First-principles data

optB88-vdW//rev-vdW-DF2 gives (CH3)3CNH2 adsorbed on Mo(110) precovered with 2.3 (EtCp) per nm² (1.75 nm² cell) (remark: the same calculation in rev-vdW-DF2 missed its lab check on clean surfaces) a ΔE_ads (negative for stable adsorption) of -0.92 eV.

DFT-HSE06 gives C_O with an additional H near the a-SiO₂/a-InGaZnO₄ interface, model 2 (distance from interface 1 into the amorphous InGaZnO₄: 1.9 Å) (remark: one site in one model; a metastable level; this method missed its lab check) a thermodynamic transition level ε(+2/+1) relative to the valence band maximum of amorphous InGaZnO₄ of 1.44 eV.

HISS predicts that an H-occupied O vacancy in amorphous Ga-Sn oxide with Ga:Sn = 1:1 (EF at the CBM, chemical potentials referenced to ½O₂ and ½H₂) (remark: a learned potential made the glass; not checked against measurements; some of its traps are shallow in r2SCAN, and may ionise in a larger cell; at some sites another trap is over 1 eV lower) has a formation energy standard deviation among defect sites, charge -1 of 0.73 eV.

LDA on PBEsol geometries predicts that random substitution of yttrium by aluminum in hexagonal Al₃Y [P6₃/mmc, no. 194] (defect-to-lattice-site ratio 6.2:100, corresponding to 25% of the yttrium positions) has a N(EF) of 0.37 states/(eV atom).

PBEsol ΔSCF on r2SCAN+rVV10 geometries gives a C atom (in C4H10AlO; bonded to 3 H and C; one of 2 alike) of the adsorbed product of the step AlMe2(OiPr) → AlMe(OiPr)* + Me* on clean β-Si₃N₄(0001) surface (surface coverage 0.67 nm⁻²) (remark: its lab check passed, but had no case like this; the surface is metastable, as it has a lower form; the product may have lower forms) a C 1s core ionization energy (relative to the vacuum level of the surface with no adsorbate, calibrated using one experimental peak) of 290.62 eV.

BEEF-vdW + harmonic transition-state theory on rescaled rev-vdW-DF2 geometries and vibrations predicts that inward diffusion of P at the Al-terminated RuAl(100) surface (1.4 P atoms/nm², from its most stable site on the surface to that 2.15 to 4.3 Å deep) (remark: not checked against measurements; the saddle leads to a state with a displaced host atom) has a log₁₀ k (T = 200 °C, k in s⁻¹) of -32.1, a log₁₀ k (T = 300 °C, k in s⁻¹) of -24.4 and a log₁₀ k (T = 400 °C, k in s⁻¹) of -19.0.

RPBE//rev-vdW-DF2 predicts that the reaction Cu(P(CH3)3)(Cp)* → Cu(cyclo[CCHCHCHCH])(P(CH3)3)* + H* on Cu(111) has an ETS relative to the gas-phase reactant of 1.47 eV.

HSE06-D3(BJ)//r2SCAN+rVV10 with a ωB97M-V cluster correction predicts that the etch step (*O)3Si(CF3) + HCl(g) → (*O)3SiCl + CHF3(g) (HCl replacing CF3) on α-cristobalite SiO₂(101) at a single-silanol coverage of 4.9 groups/nm² (1.63 nm² surface cell) (remark: not checked against measurements) has an adsorption energy ΔE_ads of the unreacted species (more negative = more strongly bound) of -0.40 eV.